Simulation summary

HSE06 predicts that a (100) slab of Ca2 Ir1 Pd1 Zn1 (space group Imm2) (film thickness 4.2 Å) has a computed band gap of 0.00 eV.